Compound, Space group, Method, Remark, Result
NbBr₃F₆, P1̄, r2SCAN+rVV10, -, volume per atom 20.1 Å³ per atom
Mg4ZnIn5, P-1, r2SCAN, -, bulk resistivity times mean free path along the axis where the product is largest 11.8 ×10⁻¹⁶ Ω m²
ThTiO₄, I4₁/amd, r2SCAN, -, m_n* parallel to the (001) plane 2.5 m_0; electron effective mass along the c axis 1.4 m_0
MgNiIrIn, F4̄3m, r2SCAN, -, E_f -0.27 eV/atom
BaPdCu₂Ga₄, R3̄m, r2SCAN, -, nearest-neighbour bond length d(Cu–Ga) 2.50 Å; nearest-neighbour bond length d(Pd–Ga) 2.64 Å; nearest-neighbour bond length d(Ba–Ga) 3.36 Å
PbAlRuO₆, P3̄1c, r2SCAN, -, magnitude of the Ru spin magnetic moment with spin-orbit coupling 1.44 μ_B
Sc2HfFe9, R-3m, r2SCAN, -, μ_0M_s 1.27 T; DOS spin polarization at E_F -34 %
Sn₄BiSb₅, I4/mmm, r2SCAN+rVV10, "metallic, and in good metals electrons carry most of the heat", bulk modulus divided by modulus of rigidity 1.92; longitudinal speed of sound 3.71 km/s; shear wave velocity 2.06 km/s; mean sound velocity v_m 2.29 km/s; Debye temperature 222 K; glass limit of κ_lat 0.46 W m-1 K-1